## Sr$_{2}$MgS$_{3}$ [#164]
WC results
electron effective mass m*: 0.43 mₑ

## Ti5Se4 [I4/m]
r²SCAN results
cell volume per atom: 18.2 Å3/atom

## Hf$_{2}$MoSnTe$_{6}$S$_{2}$ [#10]
HSE06 results
calculated VBM–CBM gap: 0.00 eV

## Ti$_{2}$MnPt$_{2}$CuIn$_{2}$ [#115]
r²SCAN results
remark: doubtful
cell volume per atom: 16.2 Å3/atom

## BaAs [#187]
HSE06 results
calculated minimum vertical band gap: 1.478 eV

## BeRuSi [I4mm]
r²SCAN0 results
calculated VBM–CBM gap: 1.33 eV

## Cd$_{4}$ZnS$_{5}$ [#160]
GGA-PBEsol results
hole effective mass (harmonic mean over directions): 0.304 mₑ

## BaBi$_{2}$Al$_{2}$O$_{7}$ [#155], -1% uniaxial strain along [0001]
M06-2X results
calculated minimum vertical band gap: 7.551 eV

## MoAs$_{2}$ [#12], +2% biaxial strain in the (010) plane, other dimensions held
HSE06 results
D(E) averaged from about 0.2 eV below to about 0.2 eV above E$_{F}$: 0.199 states/eV per atom

## MoZn$_{2}$Cu [#139]
r²SCAN results
mass density: 8.700 g cm⁻³
average nearest-neighbour interatomic distance: 2.656 angstrom
unit cell dimension a: 3.947 angstrom
lattice parameter c: 7.114 angstrom
average distance from the Zn site to its 12 nearest neighbors: 2.701 angstrom

## HfTa2Co3Zn6 [Cmm2]
PET-OMat-S (machine-learned potential) results
lowest optical phonon frequency at Γ (imaginary shown as negative): 72.93 cm-1

## Pt3Ni5 [P4/mmm]
GGA-PBEsol results
cell volume per atom: 12.3 Å3/atom